Calculated properties

Calculations on Ba4TiSn3O12 (Im-3m) with rigid-ion Morse (force field) (remark: doubtful) yield an E_mix (ref. BaTiO₃ and BaSnO₃, both R3m) of -0.753 meV per atom. Calculations on Ba4Ti3SnO12 (R3m) with PBEsol (remark: doubtful: it includes the strain energy of another functional's geometry) yield an E_mix (ref. BaTiO₃ and BaSnO₃, both R3m) of -3.916 meV per atom.